We ran PBEsol on stishovite (SiO2) (P42/mnm) and found that its compression modulus is 294 GPa. Measurements on SiO2 (P42/mnm) find a bulk modulus of 306 GPa (stishovite, isothermal).
We ran PBE on K₂VCS (P6̄m2, no. 187) and found that its formation energy is 0.2 eV per atom.
When Hf₂N₂S (P3̄m1, no. 164) is calculated with PBEsol, the lowest optical-branch frequency at the BZ center (negative for an imaginary mode) is 120.4 cm⁻¹, the average high-frequency dielectric constant is 8.883 and the directionally averaged long-wavelength refractive index is 2.981.
We ran WC on HgZn3S3Se (P3m1) and found that its theoretical minimum direct energy gap is 0.874 eV.
When HfTiVN₃ (P3m1, no. 156) (pressure: 8 GPa) is calculated with r2SCAN, the length of lattice vector a is 3.039 Å, the c-axis length is 7.274 Å, the volumetric mass density is 9.115 g/cm^3, the mean nearest-neighbor separation is 2.115 Å, the shortest Hf–neighbor distance in the first coordination shell is 2.168 Å and the longest Hf–X distance (X = first-shell neighbor) is 2.193 Å.
We ran PBE on Ni₂Au₂In₃Sn₃ (P3m1, no. 156) (-0.8% (101̄0) biaxial strain) and found that its density of electronic states g(E) within roughly 0.2 eV on either side of the Fermi level is 0.325 states/eV per atom.
We ran HSE06@PBE on NaHF₂ (R3̄m, no. 166) (-2.4% strain applied along the [0001] axis) and found that its theoretical energy gap is 9.0 eV.
We ran PBEsol on VSiC₂ (P6₃mc, no. 186) (lattice parameters set to ZrSiC₂ values) and found that its N(EF) is 0.689 states/eV per atom, its degree of spin polarisation around EF is 83.89 % and its highest spin magnetic moment among all atomic sites is 0.754 μ_B.
We ran PBE on SrAl₂SnO₆ (P4/mmm, no. 123) and found that its volumetric mass density is 5.571 g/cm^3, its mean nearest-neighbor separation is 2.017 Å, its length of lattice vector a is 3.781 Å, its c-axis length is 7.430 Å and its average Sn-site bond length (12 nearest neighbors) is 2.582 Å.
We ran PBEsol on YNi2Si2 (I4/mmm) and found that its density of electronic states g(E) within roughly 0.2 eV on either side of the Fermi level is 0.617 states/eV per atom, its GH is 74.95 GPa, its Young's modulus (Voigt–Reuss–Hill average) is 192.5 GPa, its C11 is 250.2 GPa, its C12 is 71.25 GPa and its C13 is 114.7 GPa.
When wurtzite CdSe (P63mc) is calculated with revPBE+D3(BJ), the formation energy is -0.5 eV per atom. When CdSe (P63mc) is measured, the formation enthalpy is -144.8 kJ/mol.
We ran rev-vdW-DF2 on WSeTe (P6̄m2, no. 187) (-1% (0001) biaxial strain) and found that its cell volume per atom is 23 A^3/atom.